Calculated properties

When the YN(100) [Fm-3m]/CdCN2(01-12) [R-3m] interface is calculated with r2SCAN+rVV10 with HSE06 band edges, the valence band lineup (YN measured from CdCN2) is 0.90 eV and the conduction band lineup (YN measured from CdCN2) is -1.64 eV.
We ran r2SCAN+rVV10 on GeSe(100) [Pnma] covered by ZrGe(001) [Pnma] and found that its shortest nearest-neighbor distance across the interface is 2.57 Å and its interface dipole potential is -0.10 eV.
We ran r2SCAN+rVV10 on the Ni(001)–ZnF2(110) (rutile structure) interface (remark: this method failed a lab check: a work of adhesion's change between two substrates) and found that its ideal work of separation is 1.05 J m⁻², its work of adhesion (limited to the metal's work of cohesion) is 1.05 J m⁻² and its Young contact angle θY is 130 deg.
We ran r2SCAN with hybrid band edges on NbO1.52N0.65 deposited on 4H-SiC (remark: a learned potential made the glass) and found that its valence band discontinuity (barrier for holes) is 1.042 eV.
When NiSi2(111) contact to Si(111) in the type-A epitaxial orientation, with tin substituted for silicon at the interface (at a coverage of 0.49 × 10¹⁴ atoms cm⁻²) is calculated with r²SCAN (remark: an idealized interface; this method failed its lab check), the E_seg (from bulk Si) is -0.06 eV, the segregation energy E_seg from the NiSi2 interior is -0.68 eV and the Schottky barrier height change for electrons relative to the clean interface is -0.02 eV.
When the interface of YGaxSc1−xO3 (x = 0.75) with YScxLu1−xO3 (x = 0.75), strained to SrTiO3 (001) is calculated with a dielectric-dependent hybrid+SOC (remark: this method failed a lab check: barrier for electrons), the conduction band lineup (YSc0.75Lu0.25O3 measured from YGa0.75Sc0.25O3) is 0.535 eV.
We ran r2SCAN+rVV10 on the Ru(0001)–HfO2(101) (tetragonal zirconia structure) interface (remark: this method failed a lab check: a work of adhesion's change between two substrates) and found that its ideal work of separation is 1.68 J m⁻², its work of adhesion (limited to the metal's work of cohesion) is 1.68 J m⁻² and its Young contact angle θY is 119 deg.
We ran r²SCAN on the crystalline MoTiC2–HfSiO4 interface, with 7 O/nm² at the interface (remark: a learned potential made the glass) and found that its workfunction of the detached gate metal is 5.391 eV.